Calculated properties

In2O3 (Ia-3) with Ge on 3.12% of the In sites (9.5×10²⁰ cm⁻³), periodic array of neutral dopants, site beside 6 O, at the undoped r2SCAN lattice, a competing form, moved to the site beside 6 O, site symmetry 2 by r2SCAN meta-GGA (remark: not checked against measurements) → energy relative to the preferred form with site symmetry -3 0.23 eV, average Ge nearest-neighbor distance 1.983 angstrom, shortest bond length around Ge 1.918 angstrom, length of the longest bond between germanium and its nearest neighbours 2.066 angstrom, displacement Δr of Ge relative to the host lattice site 0.00 angstrom